crystal & space group & case & theory & remark & result \\
\hline
TaMnMg2O6 & #1 & absolute temperature 300 K & r2SCAN+U & - & lattice thermal conductivity along the a axis within a single 100 nm grain 4.7 W/mK; lattice thermal conductivity κ_L of an individual 100 nm crystallite along the b axis 4.5 W/mK; lattice thermal conductivity along the c axis within a single 100 nm grain 4.8 W/mK \\
SnTiO4 & #8 & - & r2SCAN & - & single-crystal elastic constant C11 350 GPa; single-crystal elastic constant C12 95.6 GPa; single-crystal elastic constant C13 149 GPa; single-crystal elastic constant C22 443 GPa; single-crystal elastic constant C23 107 GPa; single-crystal elastic constant C33 351 GPa \\
ordered Ge0.5Si0.5 & #51 & absolute temperature 300 K & r2SCAN & - & cubic anharmonic force as a percentage of the harmonic force at classical thermal displacements 14; % of heat-carrying phonon scattering from 4ph processes 6; wave-like tunneling share of κ_L in percent 0.00 \\
GdY7O12 & I212121 & - & r2SCAN and HSE06 & - & frequency ω of the strongest infrared-active mode 358 1/cm; maximum IR mode intensity 2101 km/mol; infrared intensity sum 16782 km/mol; highest polar longitudinal optical phonon frequency 628 1/cm \\
Ru3Ta & #221 & - & r2SCAN & - & centroid of the Ta-projected phonon DOS 113 1/cm; centroid of the Ru-projected phonon DOS 161 1/cm \\
BiIrSe & P213 & electrons & r2SCAN+SOC & The undoped crystal's own electrons and holes change the coefficient by 10 μV/K or more up to 10¹⁸ per cm³ at 600 K and up to 10¹⁹ at 900 K, and the second set's often at heavier doping and lower temperature too. Those values hang on the gap, and on giving electrons and holes the same relaxation time. r2SCAN usually makes a gap too narrow. HSE06 gives these bands a gap of 1.00 eV & Seebeck coefficient S at T = 300 K and doping concentration 1e+18 cm⁻³ -511 uV/K; Seebeck coefficient S at T = 300 K and doping concentration 1e+19 cm⁻³ -316 uV/K; Seebeck coefficient S at T = 300 K and doping concentration 1e+20 cm⁻³ -144 uV/K; Seebeck coefficient S at T = 300 K and doping concentration 1e+21 cm⁻³ -61 uV/K \\
MnB2F8 & #12 & - & r2SCAN+U+rVV10 & has imaginary modes; without LO-TO splitting & top zone-centre optical mode 1183 1/cm \\
NASICON-type PbTi4P6O24 & - & electron carriers & r2SCAN+SOC & The electrons are so heavy that they may hop rather than move in bands, which the calculation assumes & Seebeck coefficient S at T = 600 K and doping concentration 1e+18 cm⁻³ -872 uV/K; Seebeck coefficient S at T = 600 K and doping concentration 1e+19 cm⁻³ -674 uV/K; Seebeck coefficient S at T = 600 K and doping concentration 1e+20 cm⁻³ -475 uV/K; Seebeck coefficient S at T = 600 K and doping concentration 1e+21 cm⁻³ -278 uV/K \\